DFT results

Task: estimate the DFT (r2SCAN) result for GaAlN₂ (#156).
Answer: atomic volume 11 Å^3/atom

Q: What does DFT (PBEsol) give for SiGe (#119) (-2.4% biaxial strain in the (001) plane, other dimensions held) (remark: doubtful: the gap is so narrow that the bands may be inverted)?
A: The harmonic mean of the directional hole effective masses is 0.156 m_0.

Q: What does DFT (r2SCAN) give for GaInO₃ (#194) (on the lattice of ScInO3)?
A: The effective mass of electrons is 0.18 m_0.

Q: What does HSEsol give for Sc2InGaO6 (P-6m2)?
A: The calculated Eg^dir is 4.158 eV.

Task: estimate the TPSS result for Al₃N₂P (#156).
Answer: density of states within about 0.4 eV of the Fermi energy 0.100 states/eV per atom

Q: What does SCAN give for TiSnSe4 (Imma) (remark: doubtful: it includes the strain energy of another functional's geometry)?
A: The formation enthalpy is -0.7 eV/atom.

Q: What does DFT (r2SCAN) give for a nanosheet of W₂VS₄Se₂ (remark: doubtful)?
A: The workfunction is 5.5 eV.

Q: What does GW (G0W0@LDA) give for RbNaHI (#99)?
A: The calculated energy gap is 5.3 eV.